First-principles data

HSE06 gives CoTiF6 (Fm-3m) a largest spin moment on one atom of 2.792 μB. MACE-MPA-0 (machine-learned potential) gives CuAsTe3 (Cmc21) (remark: without LO-TO splitting) a top optical phonon of 159 cm⁻¹. MACE-MPA-0 (machine-learned potential) predicts that Cs2SnCl3Br (I4mm) (remark: without LO-TO splitting) has a top optical phonon of 159 cm⁻¹. r2SCAN gives YTiZrIr2 (I-4m2) a volume of 20.7 Å³ per atom. PBEsol gives Fe6Cu3PdRu2 (P4/mmm) a net moment of 1.10 μB per atom. HSE06 gives SrRuN3 (Cmcm) (remark: doubtful: it includes the strain energy of another functional's geometry) an energy of formation of -0.13 eV per atom. PBEsol predicts that Mn2NiMoO6 (R3) (remark: doubtful) has a volume of 9.8 Å³ per atom. mTASK gives C2H6Zn (P21/c) (at 4 GPa) a mean electron mass of 0.85 electron masses.